Computed values

Crystal	Space group	Case	Functional	Result
trigonal CdSiN2	P3m1, no. 156	at a pressure of 3 GPa	WC	calculated Eg 0.0 eV
orthorhombic InBAlAs3	Imm2, no. 44	-	hybrid DFT (HSE06)	calculated minimum direct band gap 0.898 eV
hexagonal Mg14AlBi	P-6m2, no. 187	-	DFT (PBE)	a-axis length 6.432 angstrom; lattice parameter c 10.22 angstrom; ρ_calc 2.612 g/cm3; average distance from each atom to its closest neighbor 3.112 angstrom
orthorhombic Ti2W3	Fmmm, no. 69	-	DFT (r2SCAN)	longest W–X distance (X = first-shell neighbor) 2.757 angstrom